## Na$_{4}$BaTi$_{2}$Si$_{10}$B$_{2}$O$_{30}$ (space group P$\bar{1}$), (100) face
r2SCAN results
E$_{surf}$: 1.0 J/m2